First-principles data

Y5ScNi2Zn4 (C2/m) by r2SCAN meta-GGA => mean distance from Sc to its 14 nearest neighbours 3.164 Å, mean distance from Y to its 14 nearest neighbours 3.205 Å